Calculated properties

Compound & System & Method & Remark & Energy from the valence band maximum to the vacuum level (average of both surfaces) [eV] & Electron affinity averaged over both surfaces [eV] & Calculated band-gap energy (counting any surface states) [eV] \\
\hline
a free-standing (001) film of 8 cation layers cut from monoclinic (P21/c) HfO2 & bare & r2SCAN+rVV10 & not checked against measurements; the k-mesh can miss a band edge & 7.39 & 3.21 & 4.18 \\